Computed values

According to r2SCAN, Na4LiCu5O6F2 (001) (P2_1/m, no. 11) has a γ_surf of 0.3 J m-2.

According to r²SCAN+U+rVV10, W3Sb2O12 (0001) (R32, no. 155) has a γ_surf of 0.2 J m-2.

At the r²SCAN+D4 level, BiCu2SbS4 (001) (Cm, no. 8) shows a γ_surf of 0.3 J m-2.

At the r2SCAN level, the (01-15) surface of delafossite AgInO2 (R-3m) shows a γ_surf of 1.0 J m-2.

According to r2SCAN, Nb5S4 (130) (I4/m, no. 87) has a γ_surf of 1.1 J m-2.

According to PBEsol, CePt12 (211) (I4/mmm, no. 139) has a γ_surf of 1.7 J m-2.

According to r²SCAN+rVV10, the (101) surface of Ra(NO3)2 (Pnma) has a γ_surf of 0.3 J m-2.

According to r2SCAN, La2Tm3Ru2 (100) (P-1, no. 2) has a γ_surf of 0.9 J m-2.

According to r2SCAN, Y2Mg7 (10-11) (R3m, no. 160) has a γ_surf of 0.7 J m-2.

According to r²SCAN+rVV10, PtCuZn2 (331) (Fm-3m, no. 225) has a γ_surf of 1.6 J m-2.

At the r2SCAN level, Ta2Re (001) (I4/mmm, no. 139) shows a γ_surf of 3.6 J m-2.

At the r2SCAN level, BaTiSiO5 (001) (P2_1/c, no. 14) shows a γ_surf of 0.3 J m-2.

At the r2SCAN level, Rb2LiGdH6 (111) (Fm-3m, no. 225) (remark: perhaps lowered by a distortion) shows a γ_surf of 0.5 J m-2.

At the r2SCAN level, Sc2CO (0001) (P-6m2, no. 187) shows a γ_surf of 1.5 J m-2.

According to r²SCAN+U, the (331) surface of Cd2Ta2O7 (Fd-3m) has a γ_surf of 1.4 J m-2.

According to r2SCAN, Be7Al2C2N4 (0001) (R-3c, no. 167) (remark: may be polar) has a γ_surf of 1.6 J m-2.

At the r²SCAN+rVV10 level, Tl2C2O4 (201) (Pbam, no. 55) shows a γ_surf of 0.3 J m-2.

According to r2SCAN, Sm6ReO12 (0001) (R-3, no. 148) has a γ_surf of 0.8 J m-2.

According to r²SCAN+rVV10, Pb2Ta2O7 (11-1) (C2/c, no. 15) has a γ_surf of 0.9 J m-2.

At the r2SCAN level, Ru3B2 (10-11) (P6_3/mmc, no. 194) shows a γ_surf of 2.9 J m-2.

At the r2SCAN level, the (001) surface of Rb3Ag2H4I4F5 (P-42m) (remark: may be polar) shows a γ_surf of 0.8 J m-2.

According to r2SCAN, the (02-21) surface of La2MgGeO6 (R-3) has a γ_surf of 1.4 J m-2.

At the r2SCAN level, FeCo2Pd3 (103) (P4/mmm, no. 123) shows a γ_surf of 1.9 J m-2.

According to LDA, the (111) surface of AuAl (Pnma) has a γ_surf of 1.3 J m-2.